{"compound": "rhombohedral ZnInGaO4", "space_group": "R3m", "system": "erbium replacing zinc (Er_Zn), best-case growth conditions for incorporation, μ_Er = -5.07 eV and μ_Zn = -0.21 eV with the elemental standard states as zero", "method": "r2SCAN with HSE06 band edges + a hydrogenic model with r2SCAN's band mass", "remark": "the guest's 4f shell is frozen; not checked against measurements", "formation energy with Fermi level at valence band top (charge 0) [eV]": 0.92}